orthorhombic TiMo₅PtAl in Pmm2 by r2SCAN meta-GGA -> cell length a 4.962 Å, unit cell dimension b 4.998 Å, c lattice constant 4.965 Å
K2VCl3F in Immm, (010) surface, 4.9 Å film by LDA+U (remark: not the ground state; doubtful: it includes the strain energy of another functional's geometry) -> surface energy per unit area 0.38 J m⁻²
RbAuTe in #194, K replacing Rb, substituted fraction x = 1/8 by HSE06 hybrid DFT (remark: doubtful: it includes the strain energy of another functional's geometry) -> substitution energy 0.03 eV
tetragonal Sc₂FeAg (110) surface in P4/mmm, 4.4 Å thick film by PET-OMat-S (machine-learned potential) -> surface energy per unit area 1.04 J m⁻²
orthorhombic ZrAsS in Immm by r2SCAN meta-GGA -> density of electronic states g(E) within roughly 0.2 eV on either side of the Fermi level 0.181 states/eV per atom
TiHg2Cd in P4/mmm, neutral Hg vacancy, 32-atom cell by r2SCAN meta-GGA -> mean outward displacement of first-shell atoms from the defect site -0.065 Å, maximum change in position of a host atom 0.153 Å
cubic RhPt₃ (111) surface in Pm3̄m, 6.7 Å thick film by DFT (PBEsol) -> density of electronic states g(E) within roughly 0.2 eV on either side of the Fermi level 2.238 states/eV per atom
hexagonal IrGa₂ in P6̄2m, Sn_Ga defect (12-fold site), 1 out of 18 by BEEF-vdW (remark: doubtful: it includes the strain energy of another functional's geometry) -> substitution energy 0.82 eV